[optB88-vdW//rev-vdW-DF2] surface reaction CHC(O)O(ads) + O(ads) → CC(O)O(ads) + OH(ads) on Mo(321) (remark: the same calculation in rev-vdW-DF2 missed its lab check): activation barrier from the separately adsorbed reactants = 1.18 eV
[optB88-vdW//rev-vdW-DF2] reaction dmpd* + O* → CH3C(CH2)CC(CH2)CH3* + OH* on Ru(10-11), dmpd: 2,4-dimethylpentadienyl (remark: the same calculation in rev-vdW-DF2 missed its lab check): activation barrier from the separately adsorbed reactants = 1.41 eV